First-principles data

With CCSD(T)//ωB97X-D3(BJ), we obtain for the gas-phase dissociation VO(OiPr) → V(OiPr) + O (remark: not checked against measurements; some of this molecule's thresholds have a large triples correction) a bond dissociation energy at 0 K of 6.71 eV.

With rev-vdW-DF2, we obtain for hydrogen in-diffusion at Mo(110) (H coverage 14.3 nm⁻² (8 per cell), least strongly bound atom, lowest-energy adsorption site → lowest-energy subsurface site (depth ≤ 2.15 Å), others stay on the surface) (remark: not checked against measurements; the saddle leads to a state with another adatom moved) an overall barrier (without zero-point energy) of 1.16 eV.

Calculations on phosphorus at the oxygen position in alpha-Al2O3 (R-3c) (net magnetization 1 μB (q = +2), 0 μB (q = +1), metastable geometry for q = +1) with HISS (remark: one charge is never the lowest (negative U); such values missed their lab check) yield a vertical emission energy if radiative (electron capture at charge +2) of 4.42 eV, a vertical photoionization energy (electron release from charge +1) of 7.58 eV, a vertical emission energy if radiative (hole capture at charge +1) of 1.87 eV and a vertical photoionization energy (hole release from charge +2) of 5.02 eV.

Calculations on an O atom (bonded to 2 In and 1 Ga; to 2 In, 1 Ga and 1 Zn without the defect; 3.25 Å from the defect) at interstitial H (charge -1; as a hydroxyl; nearest metals Ga at 2.4 Å, In at 2.7 Å, Ga at 2.7 Å, In at 2.9 Å and Ga at 3.2 Å) in amorphous phase of InGaZnO4 (3 K/ps quench) with HSE06 on r2SCAN geometries (remark: such values missed their lab check; a learned potential made the glass; it may ionize in a larger cell; metals trap two of the electrons, and in HSE06 such forms are almost never as stable as charge +1) yield a quadrupole coupling C_Q of ¹⁷O of 4.87 MHz.

Calculations on one CH4 molecule in bond-switching model of amorphous SiO2 at normal density (energetically preferred site in one glass model, centered 3.2 Å from the nearest atom of the unperturbed network, closest approach H–O at 2.65 Å) with PBE0-D3(BJ) on r2SCAN+rVV10 geometries (remark: not checked against measurements; the glass is a bond-switching model) yield a solution energy (from the free gas, negative if bound) of -0.35 eV.

Calculations on electron-impact dissociative attachment of AlCl(NiPr2) gas forming Al(NiPr2) and Cl⁻ with PBE0-D3(BJ)//ωB97X-D3(BJ) (remark: not checked against measurements) yield a thermochemical threshold energy at 0 K of -0.12 eV.

Calculations on tetragonal P42/nmc Hf0.5Zr0.5O2 with Er substituting 6.25% of the cation sites and charge-compensating vacancies on 1.56% of the O sites (unstressed, disorder represented by a single Hf15Zr15Er2O63 quasirandom cell) with DFT (r2SCAN) (remark: not checked against measurements) yield a mean optical permittivity of 4.86.

With ωB97M-V//PBE0-D3(BJ), we obtain for the gas-phase reaction Ti(N(CH3)2)4 → TiH(N(CH3)2)3 + CH3NCH2 (remark: this method missed its lab check on main-group barriers) an activation enthalpy at 298 K (one step) of 196.8 kJ/mol.